[r2SCAN with a full core hole] low-density a-InGaZnO₄ (ρ = 5.24 g/cm³), O atom (neighbours Ga at 1.85 Å (which has 4 O), Zn at 1.94 Å (4 O), In at 2.15 Å (4 O); 2.47 Å from the defect) at an O vacancy (charge +2; the missing O was bonded to 1 In, 1 Ga and 1 Zn; nearest metals In at 2.3 Å, Zn at 2.4 Å, Ga at 2.8 Å, In at 3.1 Å and Ga at 3.4 Å), spectral broadening 1 eV, measured ZnO peak used as the energy calibration standard (remark: not checked against measurements; a learned potential made the glass): O K-edge absorption cross section at the 1st of 3 peaks = 1.03 Mb, O K-edge XAS intensity at the top of peak 2 of 3 (as a cross section) = 0.88 Mb, oxygen K-edge X-ray absorption cross section at peak 3 of 3 = 0.44 Mb
[r2SCAN with half a core hole] non-crystalline In–Ga–Zn oxide with [In]:[Ga]:[Zn] = 1:1:4, O atom (neighbours Zn at 2.08 Å (which has 4 O), Zn at 2.12 Å (5 O), In at 2.15 Å (6 O), In at 2.18 Å (6 O)), defect-free, melt-quenched sample 2, broadened by 1 eV, energy scale aligned to the experimental peak of ZnO (remark: not checked against measurements; a learned potential made the glass): O K-edge absorption cross section at the 1st of 3 peaks = 1.07 Mb, O K-edge XAS intensity at the top of peak 2 of 3 (as a cross section) = 0.84 Mb, oxygen K-edge X-ray absorption cross section at peak 3 of 3 = 0.88 Mb